Calculated properties

wurtzite zinc monoxide in P6$_3$mc, O monovacancy (VO), charge +1, spin 1/2, about C3v symmetry, nucleus: Zn with 4 O at 1.96 to 1.97 Å, 3.25 Å from the atom with the most spin | r2SCAN on HSE06 geometries (remark: this charge is never the stable one; the isotropic part lacks core polarization) | isotropic ⁶⁷Zn hyperfine coupling a: -5.34 MHz | axial ⁶⁷Zn hyperfine coupling b (A∥ = a + 2b): 0.09 MHz